Calculated properties

We ran r2SCAN on CoNi6Zn (P4/mmm) and found that its ħω_p (intraband, unscreened) is 5.67 eV, its lowest principal unscreened plasma frequency is 5.23 eV, its lowest plasmon frequency is 11.35 eV, its −ε1/ε2 at 633 nm is 0.59, its solar absorptivity of the opaque material is 28 % and its fraction of daylight transmitted by a 10-nm-thick film is 20 %.
We ran r2SCAN on Sr5Mg (C2/m) and found that its volume per atom is 50.5 Å3/atom.